solid Er(bipy)(C8H4F3O3)3 (C8H4F3O3 has SMILES O=C(C=C([O-])C(F)(F)F)c1ccco1) (crystalline molecular solid, P21/c, 4 formula units per primitive unit cell, crystallographic disorder removed in the model) was studied in rev-vdW-DF2, where its mass density equals 1.868 g/cm³ and its unit-cell length along the unique axis equals 15.977 Å.
monoclinic (P21/c) Hf0.75Zr0.25O2 with Ti on 6.25% of the cation sites (stress-free, one quasi-random Hf23Zr7Ti2O64 cell) was studied in r2SCAN+rVV10, where its density ρ equals 8.916 g/cm³ and its effective polar phonon wavenumber equals 341 cm⁻¹.
Within rev-vdW-DF2, solid Lu(phen)(acac)3 (P21/c molecular solid, 4 f.u. in each primitive cell, hypothetical packing borrowed from the analogous erbium compound) is found to have a mass density of 1.613 g/cm³ and a unit-cell length along the unique axis of 20.717 Å.
solid Ti2(hmds)2(C3H9NSi)2(NMe2)2 (C3H9NSi has SMILES C[Si](C)(C)[N-2]) (molecular crystal, space group C2/c, 2 formula units per primitive cell) was studied in rev-vdW-DF2, where its mass density equals 1.188 g/cm³ and its unit-cell length along the unique axis equals 9.060 Å.
A random distribution of Sn on the Al sublattice of ruthenium aluminide (RuAl) (Pm-3m, cubic) (25.0 defects per 100 lattice sites, i.e. 50% of the Al sublattice) was studied in DFT-PBEsol, where its density ρ equals 9.82 g/cm³ and its relative volume difference from the pristine crystal with the same number of sites (uncertain by 0.5 percentage points or more) equals 11.5 %.
Within DFT-PBEsol, a random distribution of Re on the Ti sublattice of titanium disilicide (TiSi2) (Fddd, orthorhombic) (11.9 defects per 100 lattice sites, i.e. 36% of the Ti sublattice) is found to have a density ρ of 6.35 g/cm³ and a relative volume difference from the pristine crystal with the same number of sites (uncertain by 0.5 percentage points or more) of -3.0 %.
A random distribution of Nb on the Al sublattice of copper dialuminide (CuAl2) (I4/mcm, tetragonal) (11.9 defects per 100 lattice sites, i.e. 18% of the Al sublattice) was studied in DFT-PBEsol, where its density ρ equals 5.35 g/cm³ and its relative volume difference from the pristine crystal with the same number of sites (uncertain by 0.5 percentage points or more) equals 0.8 %.
polar o-ZrO2 with 6.25% of the cations replaced by Ho and 1.56% of the O sites left vacant as compensation (fully relaxed Zr30Ho2O63 supercell, one special quasi-random structure) was studied in r2SCAN+rVV10, where its density ρ equals 6.173 g/cm³ and its effective polar phonon wavenumber equals 298 cm⁻¹.
Within DFT-PBEsol, randomly placed Ti atoms on Ir sites in Ir (Fm-3m) (5.8 per 100 lattice sites) is found to have a density ρ of 21.6 g/cm³ and a relative volume difference from the pristine crystal with the same number of sites (uncertain by 0.5 percentage points or more) of 0.1 %.
Within r2SCAN+rVV10, Pca21-phase HfO2 doped with 3.12% Al and 3.12% Sc (cation-site basis) and containing 1.56% compensating O vacancies (O-site basis) (fully relaxed Hf30AlScO63 supercell, one special quasi-random structure) is found to have a density ρ of 10.129 g/cm³ and an effective polar phonon wavenumber of 312 cm⁻¹.
Within r2SCAN+rVV10, anion-substituted WZ GaN ([P] = 2.08% of anions) (variable-cell relaxation to zero stress, Ga48PN47 supercell) is found to have a density ρ of 6.094 g/cm³, an ω_eff,⊥ of the polar phonons (⊥ c) of 551 cm⁻¹ and an effective polar phonon frequency parallel to c of 528 cm⁻¹.